DFT results

* thallium tantalum oxide (Tl₃TaO₄) (space group P6₃, #173), (101̄0) surface: DFT-r2SCAN E_surf 0.14 J m-2